PBEsol+U predicts that ScSnMoO6 (P42nm) (remark: without LO-TO splitting) has a top optical phonon of 775 cm-1.